Calculated properties

the gas-phase ligand exchange Ti(CH3)Cl3 + SiH2I2 → Ti(CH3)Cl2I + SiH2ClI by ωB97M-V//ωB97X-D3(BJ) -> Eckart tunneling factor at the highest transition state (100 °C) 1, Eckart tunneling factor at the highest transition state (200 °C) 1, Eckart tunneling factor at the highest transition state (300 °C) 1, Eckart tunneling factor at the highest transition state (400 °C) 1
gas-phase ligand exchange via proton transfer ReF₆ + HN(CH₃)₂ → Re(N(CH₃)₂)F₅ + HF by ωB97M-V//ωB97X-D3(BJ) -> Eckart tunneling factor at the highest transition state (100 °C) 1.1, Eckart tunneling factor at the highest transition state (200 °C) 1.1, Eckart tunneling factor at the highest transition state (300 °C) 1, Eckart tunneling factor at the highest transition state (400 °C) 1
ligand-exchange pathway from ZrCl₄ + GeH₄ to ZrHCl₃ + GeH₃Cl in the gas phase by ωB97M-V//ωB97X-D3(BJ) -> Eckart tunneling factor at the highest transition state (100 °C) 1, Eckart tunneling factor at the highest transition state (200 °C) 1, Eckart tunneling factor at the highest transition state (300 °C) 1, Eckart tunneling factor at the highest transition state (400 °C) 1
reaction of Al(C₂H₅)₂(OH) with H₂O to form Al(C₂H₅)(OH)₂ and C₂H₆ in the gas phase by ωB97M-V//ωB97X-D3(BJ) -> Eckart tunneling factor at the highest transition state (100 °C) 1, Eckart tunneling factor at the highest transition state (200 °C) 1, Eckart tunneling factor at the highest transition state (300 °C) 1, Eckart tunneling factor at the highest transition state (400 °C) 1
reaction of MoO₂Br₂ with PH₃ to form MoO₂(PH₂)Br and HBr in the gas phase by ωB97M-V//ωB97X-D3(BJ) -> Eckart tunneling factor at the highest transition state (100 °C) 1.3, Eckart tunneling factor at the highest transition state (200 °C) 1.2, Eckart tunneling factor at the highest transition state (300 °C) 1.1, Eckart tunneling factor at the highest transition state (400 °C) 1.1
the gas-phase protolysis RuCl2(CO)3 + CH3OH → Ru(CH3O)Cl(CO)3 + HCl by ωB97M-V//ωB97X-D3(BJ) (ωB97X-V for some structures) -> Eckart tunneling factor at the highest transition state (100 °C) 1, Eckart tunneling factor at the highest transition state (200 °C) 1, Eckart tunneling factor at the highest transition state (300 °C) 1, Eckart tunneling factor at the highest transition state (400 °C) 1
ligand-exchange pathway from RhCl(PF₃)₂ + SiH₂I₂ to RhI(PF₃)₂ + SiH₂ClI in the gas phase by ωB97M-V//ωB97X-D3(BJ) -> Eckart tunneling factor at the highest transition state (100 °C) 1, Eckart tunneling factor at the highest transition state (200 °C) 1, Eckart tunneling factor at the highest transition state (300 °C) 1, Eckart tunneling factor at the highest transition state (400 °C) 1
the gas-phase ligand exchange Ru(Me-amd)2(CO)2 + BCl3 → Ru(Me-amd)Cl(CO)2 + BCl2N(C(CH3)(NCH3))(CH3), Me-amd: N,N'-dimethylacetamidinate by ωB97M-V//ωB97X-D3(BJ) -> Eckart tunneling factor at the highest transition state (100 °C) 1, Eckart tunneling factor at the highest transition state (200 °C) 1, Eckart tunneling factor at the highest transition state (300 °C) 1, Eckart tunneling factor at the highest transition state (400 °C) 1
gas-phase oxygen transfer Rh(MeCp) + N2O → RhO(MeCp) + N2 by ωB97M-V//ωB97X-D3(BJ) -> Eckart tunneling factor at the highest transition state (100 °C, triplet path) 1, Eckart tunneling factor at the highest transition state (200 °C, triplet path) 1, Eckart tunneling factor at the highest transition state (300 °C, triplet path) 1, Eckart tunneling factor at the highest transition state (400 °C, triplet path) 1
ligand-exchange pathway from SiH(CH₃)₃ + SiCl(CH₃)₃ to SiHCl(CH₃)₂ + Si(CH₃)₄ in the gas phase by ωB97M-V//ωB97X-D3(BJ) -> Eckart tunneling factor at the highest transition state (100 °C) 1, Eckart tunneling factor at the highest transition state (200 °C) 1, Eckart tunneling factor at the highest transition state (300 °C) 1, Eckart tunneling factor at the highest transition state (400 °C) 1
gas-phase ligand-exchange reaction Ti(CH₃CH(CH₃)O)4 + Si₂H₆ → TiH(CH₃CH(CH₃)O)3 + CH₃CH(CH₃)OSiH₂SiH₃ by ωB97M-V//ωB97X-D3(BJ) -> Eckart tunneling factor at the highest transition state (100 °C) 1, Eckart tunneling factor at the highest transition state (200 °C) 1, Eckart tunneling factor at the highest transition state (300 °C) 1, Eckart tunneling factor at the highest transition state (400 °C) 1
the gas-phase protolysis PtF6 + N2H4 → Pt(NH2NH)F5 + HF by ωB97M-V//ωB97X-D3(BJ) -> Eckart tunneling factor at the highest transition state (100 °C) 1, Eckart tunneling factor at the highest transition state (200 °C) 1, Eckart tunneling factor at the highest transition state (300 °C) 1, Eckart tunneling factor at the highest transition state (400 °C) 1
the gas-phase protolysis PtH(CH3)2Cp + H2 → PtH2(CH3)Cp + CH4 by ωB97M-V//ωB97X-D3(BJ) -> Eckart tunneling factor at the highest transition state (100 °C) 1.8, Eckart tunneling factor at the highest transition state (200 °C) 1.4, Eckart tunneling factor at the highest transition state (300 °C) 1.3, Eckart tunneling factor at the highest transition state (400 °C) 1.2
ligand-exchange pathway from TiH₃Cl + SiH₄ to TiH₄ + SiH₃Cl in the gas phase by ωB97M-V//ωB97X-D3(BJ) -> Eckart tunneling factor at the highest transition state (100 °C) 1, Eckart tunneling factor at the highest transition state (200 °C) 1, Eckart tunneling factor at the highest transition state (300 °C) 1, Eckart tunneling factor at the highest transition state (400 °C) 1
the gas-phase oxidative addition RhH(PF3)3 + SiH4 → RhH2(SiH3)(PF3)3 by ωB97M-V//ωB97X-D3(BJ) -> Eckart tunneling factor at the highest transition state (100 °C) 1, Eckart tunneling factor at the highest transition state (200 °C) 1, Eckart tunneling factor at the highest transition state (300 °C) 1, Eckart tunneling factor at the highest transition state (400 °C) 1
gas-phase ligand exchange Ir(hfac)(CO)2 + SiH3N(CH3)2 → Ir(N(CH3)2)(CO)2 + SiH3OC(CF3)(CHC(CF3)(O)), hfac: hexafluoroacetylacetonate by ωB97M-V//ωB97X-D3(BJ) -> Eckart tunneling factor at the highest transition state (100 °C) 1, Eckart tunneling factor at the highest transition state (200 °C) 1, Eckart tunneling factor at the highest transition state (300 °C) 1, Eckart tunneling factor at the highest transition state (400 °C) 1
the gas-phase ligand exchange RhCl(CO)2 + GeH4 → RhH(CO)2 + GeH3Cl by ωB97M-V//ωB97X-D3(BJ) -> Eckart tunneling factor at the highest transition state (100 °C) 1, Eckart tunneling factor at the highest transition state (200 °C) 1, Eckart tunneling factor at the highest transition state (300 °C) 1, Eckart tunneling factor at the highest transition state (400 °C) 1
gas-phase ligand exchange Ir(acac)(cod) + Al(CH3)2Cl → Ir(cod)Cl + Al(acac)(CH3)2, acac: acetylacetonate, cod: 1,5-cyclooctadiene by ωB97M-V//ωB97X-D3(BJ) -> Eckart tunneling factor at the highest transition state (100 °C) 1, Eckart tunneling factor at the highest transition state (200 °C) 1, Eckart tunneling factor at the highest transition state (300 °C) 1, Eckart tunneling factor at the highest transition state (400 °C) 1
gas-phase reaction Ru(C2H5)Cp(CO)2 + Si(OH)(OSiH3)3 → Ru(C2H5)(OH)(CO)2 + Si(OSiH3)3(cyclo[CHCHCHCHCH]), second reactant: a molecular model of a lone silanol; surface modeled: silica by ωB97M-V//ωB97X-D3(BJ) (remark: another of the model's groups binds in the highest saddle, which may lie too low) -> Eckart tunneling factor at the highest transition state (100 °C) 1, Eckart tunneling factor at the highest transition state (200 °C) 1, Eckart tunneling factor at the highest transition state (300 °C) 1, Eckart tunneling factor at the highest transition state (400 °C) 1
O + SiH₃N(CH₃)₂ → OH + SiH₃N(CH₂)(CH₃) (abstraction, gas phase) by ωB97M-V//ωB97X-D3(BJ) -> Eckart tunneling factor at the highest transition state (100 °C) 1, Eckart tunneling factor at the highest transition state (200 °C) 1, Eckart tunneling factor at the highest transition state (300 °C) 1, Eckart tunneling factor at the highest transition state (400 °C) 1
gas-phase protolysis Pt(CH3)3Cp + HBr → Pt(CH3)3Br + CpH by ωB97M-V//ωB97X-D3(BJ) -> Eckart tunneling factor at the highest transition state (100 °C) 1, Eckart tunneling factor at the highest transition state (200 °C) 1, Eckart tunneling factor at the highest transition state (300 °C) 1, Eckart tunneling factor at the highest transition state (400 °C) 1
reaction VCl₄(g) + SiHCl₃(g) → V(SiCl₃)Cl₃(g) + HCl(g) by ωB97M-V//ωB97X-D3(BJ) (remark: spin-contaminated) -> Eckart tunneling factor at the highest transition state (100 °C) 1.3, Eckart tunneling factor at the highest transition state (200 °C) 1.2, Eckart tunneling factor at the highest transition state (300 °C) 1.1, Eckart tunneling factor at the highest transition state (400 °C) 1.1